{"compound": "C₁₂H₁₀Cl₂N₄Zn", "space_group": "C2/c", "method": "r²SCAN+rVV10", "band-gap shift per unit pressure [meV/GPa]": -83.0, "computed volume deformation potential of the band gap aV [eV]": 1.41, "computed hydrostatic deformation potential of the lowest direct gap (dE/d ln V) [eV]": 1.45, "bulk modulus (K) [GPa]": 17.0}
{"compound": "KGaH2", "space_group": "Cmcm", "method": "DFT (r2SCAN)", "band-gap shift per unit pressure [meV/GPa]": 99.4, "computed volume deformation potential of the band gap aV [eV]": -1.99, "computed hydrostatic deformation potential of the lowest direct gap (dE/d ln V) [eV]": -2.07, "bulk modulus (K) [GPa]": 20.1}